First-principles data

## orthorhombic TbYbS$_3$ (Cmcm, No. 63)
r2SCAN meta-GGA results
absolute local spin moment on Yb with SOC included and the 4f moments of Tb omitted: 0.62 μ_B